Calculated properties

B3LYP-D4/C-PCM gives the aqueous cleavage of the Si-O bond of Si(OH)2-O in the ring Si(OH)2O(SiH2O)4 (a cluster model of SiO2) by two HF (3 further explicit waters, etchant at 1 mol/L, its parts already together, associative path) (remark: this method missed its lab check) a ΔG at 25 °C from the lower to the upper of the two points defining the ωB97M-V barrier of 58.3 kJ/mol.
HSE06-D3(BJ) predicts that the band of the bend of OH bonded to Al and Hf (the lower in wavenumber of 2 such; one mode per cell) at the reacting site after the step O-H* + HfCl4 → O-HfCl3* + HCl on OH/H-terminated AlN(10-10) (one OH on each surface Al, one H on each surface N) (in-plane cell area of 0.9 nm²) (remark: not checked against measurements; this method's intensities are noisy here, and weak ones by twofold or more; the product may have lower forms; less sure, as it couples to atoms that were held) has a per-cell infrared absorption intensity for light polarized normal to the surface of 0.0 km/mol.
PBE0-D3(BJ)//ωB97X-D3(BJ) predicts that the post-reaction complex of the ligand exchange NiCl2 + Ga(CH3)3 → Ni(CH3)Cl + Ga(CH3)2Cl in the gas phase (multiplicity = 3) (remark: not checked against measurements) has a ΔH(298 K) relative to separated reactants of -131.3 kJ/mol.
harmonic transition-state theory on RPBE//rev-vdW-DF2 gives the dissociation of adsorbed cyclo[C(CH3)(SiH)CHCHCHCH] into adsorbed cyclo[C(CH3)(Si)CHCHCHCH] and adsorbed H on the Si-terminated (210) surface of HfSi (cell axes ordered b < c < a) a log10 of the forward rate coefficient in s⁻¹ at 200 °C of 7.3, a log10 of the forward rate coefficient in s⁻¹ at 300 °C of 8.4, a log10 of the forward rate coefficient in s⁻¹ at 400 °C of 9.2 and a log10 of the reverse rate coefficient in s⁻¹ per surface site at 300 °C, for unit coverages of the reacting species of 10.9.
HSE06 predicts that near-interfacial V_O (N added) in Al2O3/Ge(001) (depth 0.4 Å into a-Al2O3 above interface 1, the upper Ge(001) face) (remark: one site in one model) has a net spin moment, q = 0 of 1 Bohr magnetons, a d_min of the N atom (bond to Ge, q = 0) of 1.828 Å, an IAO charge of the N atom, charge state 0 of -0.96 e and a Hirshfeld spin population of the most spin-polarized atom, Ge, charge state 0 of 0.28 Bohr magnetons.
ωB97M-V/C-PCM//B3LYP-D4 gives splitting of Si(OSiH3)(CH3)2–OSiH3 (a cluster mimicking low-k organosilica) at the Si–O bond by H3PO4 and H3O⁺ acting together in water (3 extra explicit H2O, preassociated etchant at 1 mol/L, alternative to the lowest path found, direct route, no adduct) (remark: this method missed its lab check) a Gibbs free energy of activation ΔG‡ at 25 °C for the greatest climb from the reactants or any previously reached minimum of 94.9 kJ/mol.
HSE06 predicts that the sulfur–lithium complex (S(N)–Li(Ga)) in gallium nitride (charge +1, spin 1, about Cs symmetry, nucleus: Li with 3 N at 1.88 to 2.13 Å, 1 S at 2.29 Å and 1 Ga at 2.69 Å, part of the defect, 2.12 Å from the atom with the most spin) has a quadrupole coupling constant χ(⁷Li) of 0.30 MHz, an asymmetry parameter of the electric-field-gradient (EFG) tensor of 0.02, a Voronoi spin population of the atom of 0.066 electrons, a net s-electron spin within the atom's projector augmented-wave sphere of 0.002 electrons and a p contribution to the site's PAW-sphere spin magnetisation of 0.007 electrons.
r²SCAN on r²SCAN+rVV10 geometries gives one triplet O2 molecule in glassy Al3O3N (deepest energy well in a single cell, centered 2.13 Å from the closest atom of the undisturbed matrix, with a closest contact of 2.28 Å between O and Al) (remark: not checked against measurements; a learned potential made the glass; bonds of the glass change; the search can miss sites where the gas takes an electron or reacts; the gas is partly an ion, which semilocal DFT favours) an incorporation energy E_inc (free-gas reference, negative means bound) of 1.64 eV.
r²SCAN on HSE06 geometries predicts that palladium at a substitutional site (Pd(C)) in cubic diamond (carbon) (charge -2, spin 1, about C3v symmetry, nucleus: C with 4 C at 1.49 to 1.57 Å, 2.56 Å from the atom with the most spin, mean of 6 alike) has a Voronoi spin population of the atom of 0.007 electrons.
HSE06 on r²SCAN+rVV10 geometries gives polar orthorhombic (Pca21) Hf0.5Zr0.5O2 with Y on 12.5% of the cation sites and W on 6.25% of the cation sites (unstressed, one Hf13Zr13Y4W2O64 SQS, uniform polarization inversion, polar → tetragonal → reversed polar) a calculated bandgap (at the transition state) of 4.0 eV.
transition-state theory on ωB97M-V//r²SCAN+rVV10 gives the ligand transfer F* + SiCl2(CH3)2 → Cl* + SiFCl(CH3)2, which hands Cl to the added Ga atom (originally bonded to 6 F) on GaF3(01-12) plus one GaF3 unit (surface area of 2.01 nm² per cell) (remark: r2SCAN+rVV10 missed its lab check on barriers; a bond has opened before the start, over an unknown barrier; a higher saddle may lie on the way; the barrier may be largely the molecule's release from another site) a log10 of the unimolecular rate constant in s⁻¹ at 150 °C, adsorbed state to transition state of -1.7, a log10 of the unimolecular rate constant in s⁻¹ at 250 °C, adsorbed state to transition state of 1.1 and a log10 of the unimolecular rate constant in s⁻¹ at 350 °C, adsorbed state to transition state of 2.9.
harmonic transition-state theory on r²SCAN+rVV10//rev-vdW-DF2 predicts that CHC* → CH* + C* on Al/Cu-terminated θ-CuAl2(101) (remark: the same calculation in rev-vdW-DF2 missed its lab check on barriers; the surface itself rearranges; the saddle has no imaginary mode on a rigid slab) has a log10 of the reverse rate coefficient in s⁻¹ per surface site at 300 °C, for unit coverages of the reacting species of 6.3.
r²SCAN+rVV10 predicts that the band of the skeletal bend at Mo bonded to Cl and three O (mixed with the skeletal bend at Ga bonded to three As and O; one mode per cell) at the reacting site after the step O-H* + MoO2Cl2 → O-MoO2Cl* + HCl on GaAs(110), with one OH on each top Ga and one H on each top As (1.4 nm² cell) (remark: not checked against measurements; the product may have lower forms) has a per-cell infrared absorption intensity for light polarized normal to the surface of 1.4 km/mol.
optB88-vdW//rev-vdW-DF2 predicts that CH3 adsorbed on Al-terminated Al3Ta(110) precovered with 17.9 Ta per nm² (in-plane cell area 1.4 nm²) (remark: the same calculation in rev-vdW-DF2 missed its lab check on clean surfaces) has an E_ad (negative = bound) of -3.06 eV and a change in E_ads with respect to the pristine surface (positive = less strongly bound) of -0.92 eV.
rev-vdW-DF2 predicts that chd adsorbed on Al/Ru-terminated RuAl(110) (chd: 1,3-cyclohexadiene) has a shortest C-Ru distance (adsorbate C, surface Ru) of 2.23 Å and a maximum C-C bond length within the adsorbate of 1.54 Å.
LDA on r²SCAN+rVV10 geometries predicts that a shorted Hf0.5Zr0.5O2-based FeCAP (Pca21 phase, (111) orientation) with Rh(111) electrodes (6 cation planes thick, ordered alloy, fcc Rh strained to fit the film, abrupt single-domain model, polarization counted from cubic fluorite, with 1/2 O removed and 1/2 F added for each outermost cation at its top interface, polarized away from the top interface) (remark: not checked against measurements) has an out-of-plane E-field in the film (negative if depolarizing) of 2.6 MV/cm.
PBEsol ΔSCF on r²SCAN+rVV10 geometries predicts that a Ga atom (bonded to 3 Cl, and to Ru of the surface) of intact adsorbed GaCl3 on Ru(0001), with a full layer of H in fcc hollows (coverage 0.99 per nm²) (remark: its lab check passed, but had no case like this; its calibration, in a metal, may not carry over) has a BE(Ga 2p3/2) relative to the Fermi edge with single-line experimental calibration of 1116.67 eV.
LAK on r²SCAN geometries gives a Zn atom (bonded to 5 O; 3.64 Å from the defect) at an O vacancy with one H 3.9 Å away (charge -1; as H on metal; the missing O was bonded to 1 In and 2 Ga; the metals nearest to the vacant site are In at 1.4 Å, Ga at 1.7 Å, Zn at 2.2 Å, Ga at 2.8 Å and Zn at 3.6 Å) in amorphous In-Ga-Zn oxide (In:Ga:Zn = 1:2:1) (remark: such values missed their lab check; a learned potential made the glass; metals trap two of the electrons, and in HSE06 such forms are almost never as stable as charge +1) a C_Q(⁶⁷Zn) of -23.7 MHz.
PBE0-D3(BJ)//ωB97X-D3(BJ) predicts that the gas-phase ligand exchange Rh(acac)(cod) + SiH(CH3)3 → RhH(cod) + Si(CH3)3(OC(CH3)(CHC(CH3)(O))) (acac: acetylacetonate, cod: 1,5-cyclooctadiene) (remark: not checked against measurements) has an enthalpy change from reactants to products at 298 K of 127.2 kJ/mol.
PBEsol ΔSCF on r²SCAN+rVV10 geometries predicts that a C atom (bonded to O and 3 C) of intact adsorbed tBuOH on amorphous HfO2 with 6.7 OH groups/nm² (at a coverage of 0.84/nm²) (remark: its lab check passed, but had no case like this; one small patch, and a learned potential made the glass) has a BE(C 1s) relative to E_vac of the surface prior to adsorption (single-line experimental calibration) of 291.88 eV.
ωB97X-D3(BJ) predicts that gas-phase SiHCl3 activation by RhCl(PF3) through oxidative addition to yield RhH(SiCl3)Cl(PF3) has a relative entropy of the step-2-of-2 transition state with respect to the separated reactants at 298 K and 1 bar, triplet pathway of -161.6 J/(mol K) and a ZPVE correction to ΔH‡ (triplet path, step 2 of 2, separated-reactant reference) of -6.3 kJ/mol.
PBE0-D3(BJ)//ωB97X-D3(BJ) predicts that the gas-phase formation of AlClF2 and HCl from AlCl2F and HF by protonolysis (remark: the same calculation in ωB97M-V missed its lab check on activation energies; the saddle lies below the separated products) has an enthalpy of the singlet transition state relative to the separated reactants at 298 K of -49.9 kJ/mol.
ωB97M-V/SMD//B3LYP-D4 gives Zr-O bond scission in Zr(OSiH3)2(OH)-OSiH3 (Zr silicate cluster model) by aqueous HF in the presence of H3O⁺ (route starting with metal binding of the new group, in 1 M pre-associated etchant with 3 extra explicit solvent waters) (remark: this method missed its lab check; the metal has fewer neighbors than in many solids, so may react far more easily than its film; the metal may hold too few waters; ωB97M-V's barriers on metals are below measured ones; forms with a further bridge, which can be much lower, were left out) a Gibbs free energy of activation ΔG‡ at 25 °C for the greatest climb from the reactants or any previously reached minimum of 28.8 kJ/mol and a log10 of the per-bond transition state theory rate in s⁻¹ at 25 °C with 1 M preformed etchant complex of 7.7.
DD-PBE0 on HSE06 geometries gives the nitrogen–magnesium complex (N(O)–Mg(Al)) in theta-alumina (charge +1, spin 1/2, on the O site with 3 Al at a mean 1.83 Å and the Al site with 6 O at a mean 1.93 Å, about C1 symmetry, nucleus: Mg with 5 O at 1.94 to 2.08 Å, part of the defect, 2.75 Å from the atom with the most spin) (remark: the isotropic part lacks core polarization) an A_iso(²⁵Mg) of 0.18 MHz and an axial component b of the ²⁵Mg hyperfine tensor (A_∥ = A_iso + 2b) of -0.33 MHz.